CaNb2Ir2 in I4/mmm, No. 139, neutral Vac_Nb defect, 25-atom cell by HSE06 -> electronic DOS in a window of about ±0.4 eV centered on the Fermi energy 0.451 states/eV per atom
RbTl2NbSe4 in I-42m by PBEsol -> cell volume per atom 31 A^3/atom
AuCu2Sn3 in P6_3/mmc, No. 194 by rSCAN -> electronic DOS in a window of about ±0.4 eV centered on the Fermi energy 0.301 states/eV per atom
Au4Si in C222_1, No. 20, (100) surface, 11.7 Å film by PBEsol -> work function 5.0 eV
NbRu3 in I4/mmm, No. 139, (100) surface, 3.8 Å film by HSE06 -> calculated energy gap 0.0 eV [observed: bulk NbRu3 (phase not stated): band gap = 0 eV (a metal, no gap)]
CsRb2ScF6 in Fm-3m, No. 225 by HSE06 -> density 3.468 g/cm^3, mean NN distance 2.373 Å, a-axis lattice constant 9.606 Å, average bond length from Cs to its 6 closest atoms 2.788 Å, average bond length from Rb to its 6 closest atoms 3.418 Å
Tl2HfSe3 in P2_1/m, No. 11, (010) surface, 5.9 Å film by PBEsol -> surface formation energy 0.4 J/m2
beta-hafnium molybdate in C2/c, No. 15, Bi_Hf defect, 1 in 4 by LDA (remark: doubtful: the moment doesn't fit the electron count, so bands are partly filled on this k-mesh) -> net spin magnetisation per cell 0.870 μB, maximum spin magnetic moment on a single atom 0.128 μB
KInH in R-3m, neutral K vacancy, 24-atom cell, from the pure elements by LAK (remark: doubtful: it includes the strain energy of another functional's geometry) -> formation enthalpy 0.8 eV
Ir4Co in C2/m, No. 12, neutral Vac_Ir defect, 30-atom cell by r2SCAN -> mean outward NN displacement Δr around the defect -0.028 Å, displacement d_max of the most displaced host atom 0.080 Å
rock-salt indium nitride by PBEsol -> electronic DOS in a window of about ±0.4 eV centered on the Fermi energy 0.101 states/eV per atom
BaSrPtSi in R3m, No. 160 by HSE06 -> electronic DOS in a window of about ±0.2 eV centered on the Fermi energy 0.614 states/eV per atom, Fermi velocity averaged over the Fermi surface 2.963 10⁵ m/s